Simulation summary

Ga₂SbP in Pmc2₁, #26, on the lattice of Ga2AsP by evGW0@r²SCAN => calculated lowest direct band-gap energy E_dir 1.120 eV
ZrTe in P63mc by LMBJ (remark: doubtful: the gap is so narrow that the bands may be crossed or inverted) => calculated lowest direct band-gap energy E_dir 0.150 eV
GaAl4As4Sb in I-4m2 by Hartree-Fock => calculated lowest direct band-gap energy E_dir 7.082 eV
C₂H₆Zn in P2₁/c, #14, at 2 GPa by rVV10 => calculated lowest direct band-gap energy E_dir 4.275 eV